[r²SCAN] Ba₂UCrO₆ (P4/mmm), P4/mmm order with 33% unlike pairs: maximum atom-resolved spin moment = 2.793 Bohr magnetons
[SevenNet-l3i5 (machine-learned potential)] α-Ta2C (P-3m1), +2.25% shear strain between [1-100] and [0001]: energy relative to the unstrained structure = 1.956 meV atom⁻¹, shear stress = 1.954 GPa
[PBEsol] Zr4SiN5 (R-3m), at 6 GPa: theoretical band gap E_g = 0.00 eV
[rVV10] SnPAs₂ (R3m) (remark: without LO-TO splitting): highest Γ-point phonon frequency = 340 cm-1
[MS-PBEl] ZrNi₂Ge (P6₃/mmc), +2.4% biaxial strain in the (0001) plane, other dimensions held: DOS within ~0.2 eV of E_F = 0.670 states/eV per atom
[rev-vdW-DF2] CB₄Cl₆O (R3m), +4.5% shear strain between [0001] and [11-20]: energy relative to the unstrained structure = 0.534 meV atom⁻¹, shear stress = 0.177 GPa
[rVV10] C₄H₅N₃Te (P1̄): bulk modulus = 15 GPa
[LDA] SrPdPb₃ (I4mm): theoretical band gap E_g = 0.00 eV